Within optB88-vdW, a gold atom occupying a platinum lattice site (Au_Pt) in MgLaPt [No. 129] (1 in 8) is found to have a density of electronic states g(E) within roughly 0.4 eV on either side of the Fermi level of 0.731 states/eV per atom.
Ir4Rh3 [No. 69] was studied in r²SCAN+SOC, where its density of electronic states g(E) within roughly 0.4 eV on either side of the Fermi level equals 1.024 states/eV per atom.
Within DFT (LDA), HfPt3Se5Te3 [No. 156] is found to have a density of electronic states g(E) within roughly 0.4 eV on either side of the Fermi level of 0.318 states/eV per atom.
Within DFT-PBEsol, ZrTa5NiGe2 [No. 38] is found to have a density of electronic states g(E) within roughly 0.4 eV on either side of the Fermi level of 0.494 states/eV per atom and an enthalpy of mixing ΔH_mix from the P-62m end members Zr6NiGe2 and Ta6NiGe2 of 35.88 meV atom⁻¹.
N substituting for S in 1T-NbS2 [P-3m1] (1 in 18) was studied in r²SCAN+D3(BJ), where its density of electronic states g(E) within roughly 0.4 eV on either side of the Fermi level equals 0.420 states/eV per atom.
Within DFT-r2SCAN, a neutral Ti vacancy in Hf2NbTi2C5 [R-3m] (40-atom cell) is found to have a density of electronic states g(E) within roughly 0.4 eV on either side of the Fermi level of 0.229 states/eV per atom.
A neutral copper self-interstitial (Cu_i) in CuZnCr4S8 [No. 119] (28-atom cell) was studied in DFT-r2SCAN, where its density of electronic states g(E) within roughly 0.4 eV on either side of the Fermi level equals 0.246 states/eV per atom, its spin polarization near the Fermi level equals 75.11 %, its M_tot per cell equals 23.02 Bohr magnetons and its highest spin magnetic moment among all atomic sites equals 2.851 Bohr magnetons.
Within GAM, HfCuGe2 [No. 129] is found to have a density of electronic states g(E) within roughly 0.4 eV on either side of the Fermi level of 0.330 states/eV per atom.
Within WC, VMoGe4 [No. 65] is found to have a density of electronic states g(E) within roughly 0.4 eV on either side of the Fermi level of 0.398 states/eV per atom.
Fe5Sn [No. 10] was studied in DFT-PBEsol, where its density of electronic states g(E) within roughly 0.4 eV on either side of the Fermi level equals 0.922 states/eV per atom, its spin polarization near the Fermi level equals -26.72 % and its highest spin magnetic moment among all atomic sites equals 2.461 Bohr magnetons.
Within AM05, a neutral indium antisite on the magnesium site (In_Mg) (site 3 of 5) in Mg14InBi [No. 123] (32-atom cell) is found to have a density of electronic states g(E) within roughly 0.4 eV on either side of the Fermi level of 0.419 states/eV per atom.
Within r²SCAN+D3(BJ), Hf2PdGe2 [P4/mbm] is found to have a density of electronic states g(E) within roughly 0.4 eV on either side of the Fermi level of 0.356 states/eV per atom.
Within DFT-PBEsol, MnFe3Ni [No. 42] is found to have a density of electronic states g(E) within roughly 0.4 eV on either side of the Fermi level of 1.234 states/eV per atom, a spin polarization near the Fermi level of 16.16 % and a highest spin magnetic moment among all atomic sites of 2.309 Bohr magnetons.
Within DFT-PBEsol, a selenium atom occupying a sulfur lattice site (Se_S) (site 2 of 2) in La8As3PS4 [No. 166] (1 in 8) is found to have a density of electronic states g(E) within roughly 0.4 eV on either side of the Fermi level of 0.390 states/eV per atom.
Within DFT-r2SCAN, a manganese atom occupying a nickel lattice site (Mn_Ni) (site 3 of 7) in IrNi7GeSi7 [No. 6] (7.14% Mn) is found to have a density of electronic states g(E) within roughly 0.4 eV on either side of the Fermi level of 0.295 states/eV per atom, a spin polarization near the Fermi level of -9.65 %, a M_tot per cell of 2.199 Bohr magnetons and a highest spin magnetic moment among all atomic sites of 2.222 Bohr magnetons.
Within HSE12, U3Pd2PtIn3 [No. 174] is found to have a density of electronic states g(E) within roughly 0.4 eV on either side of the Fermi level of 0.390 states/eV per atom, a spin polarization near the Fermi level of 10.71 % and a highest spin magnetic moment among all atomic sites of 2.042 Bohr magnetons.
Within BEEF-vdW, NbCr2Mn3Ru6 [No. 12] is found to have a density of electronic states g(E) within roughly 0.4 eV on either side of the Fermi level of 0.935 states/eV per atom, a spin polarization near the Fermi level of 60.60 % and a highest spin magnetic moment among all atomic sites of 3.160 Bohr magnetons.
Within DFT (LDA), a neutral zirconium antisite on the ruthenium site (Zr_Ru) in Zr2RuZn3 [No. 166] (24-atom cell) is found to have a density of electronic states g(E) within roughly 0.4 eV on either side of the Fermi level of 0.858 states/eV per atom.
Within r²SCAN+D3(BJ), TiMoS4 [No. 8] is found to have a density of electronic states g(E) within roughly 0.4 eV on either side of the Fermi level of 0.307 states/eV per atom.
Within SG4, a tin atom occupying a silicon lattice site (Sn_Si) in B20 nickel monosilicide [No. 198] (1 in 16) is found to have a density of electronic states g(E) within roughly 0.4 eV on either side of the Fermi level of 0.371 states/eV per atom.
Within DFT (LDA), Br substituting for B in AlB2-type NbB2 [P6/mmm] (6.25% Br) is found to have a density of electronic states g(E) within roughly 0.4 eV on either side of the Fermi level of 0.350 states/eV per atom.
Within DFT-PBEsol, a manganese atom occupying a titanium lattice site (Mn_Ti) in Ti2Mo3Si3 [No. 15] (1 in 8) is found to have a density of electronic states g(E) within roughly 0.4 eV on either side of the Fermi level of 0.636 states/eV per atom, a spin polarization near the Fermi level of 0.35 %, a M_tot per cell of 1.172 Bohr magnetons and a highest spin magnetic moment among all atomic sites of 1.585 Bohr magnetons.
Within DFT (LDA), Mg2ScCu9 [No. 12] is found to have a density of electronic states g(E) within roughly 0.4 eV on either side of the Fermi level of 0.470 states/eV per atom.
Within DFT-r2SCAN, a neutral missing palladium atom (v_Pd) (site 1 of 5) in Y3Pd12Ag [No. 123] (32-atom cell) is found to have a density of electronic states g(E) within roughly 0.4 eV on either side of the Fermi level of 0.607 states/eV per atom.
Within WC, a neutral silicon antisite on the titanium site (Si_Ti) (site 2 of 4) in Ti4RuNi3Si4 [No. 6] (24-atom cell) is found to have a density of electronic states g(E) within roughly 0.4 eV on either side of the Fermi level of 0.636 states/eV per atom.
A magnesium atom occupying a silver lattice site (Mg_Ag) in NbAgIn2 [No. 123] (1 in 8) was studied in DFT-r2SCAN, where its density of electronic states g(E) within roughly 0.4 eV on either side of the Fermi level equals 0.353 states/eV per atom.
Within HSE12, Ti2Pt2SSe7 [P3m1] is found to have a density of electronic states g(E) within roughly 0.4 eV on either side of the Fermi level of 0.101 states/eV per atom.
Within r²SCAN+rVV10, Sb substituting for Nb in NbW2S3Se3 [P3m1] (1 in 4) is found to have a density of electronic states g(E) within roughly 0.4 eV on either side of the Fermi level of 0.152 states/eV per atom.
Within HISS, an iodine atom occupying a tellurium lattice site (I_Te) (4-fold site) in SnAsTe3 [No. 2] (1 in 18) is found to have a density of electronic states g(E) within roughly 0.4 eV on either side of the Fermi level of 0.306 states/eV per atom.
A neutral iridium antisite on the platinum site (Ir_Pt) in Mo6IrPt [No. 200] (32-atom cell) was studied in DFT-PBEsol, where its density of electronic states g(E) within roughly 0.4 eV on either side of the Fermi level equals 1.066 states/eV per atom.
Ge substituting for Rh in B2 RhAl [Pm-3m] (1 in 32) was studied in DFT-PBEsol, where its density of electronic states g(E) within roughly 0.4 eV on either side of the Fermi level equals 0.331 states/eV per atom.
Within DFT (LDA), NbWV2S5Te3 [No. 6] is found to have a density of electronic states g(E) within roughly 0.4 eV on either side of the Fermi level of 0.652 states/eV per atom, a highest spin magnetic moment among all atomic sites of 0.000 Bohr magnetons and a spin polarization near the Fermi level of -3.65 %.